First-principles data

According to r2SCAN meta-GGA, an O atom (bonded to 2 In and 2 Zn; to 2 In and 1 Zn without the defect; 3.17 Å from the defect) at interstitial H (charge +1; as a hydroxyl; nearest metals In at 2.6 Å, Zn at 2.7 Å, Zn at 2.7 Å, Zn at 2.7 Å and Ga at 3.3 Å) in low-density a-InGaZnO4 (ρ = 5.24 g/cm³) (remark: such values missed their lab check; a learned potential made the glass) has a C_Q(¹⁷O) of -2.71 MHz and a quadrupolar asymmetry of 0.25.